Calculated properties

Formula; Space group; Functional; Volume [Å³/atom]
Fe3CoSn8; #89; r²SCAN; 19.2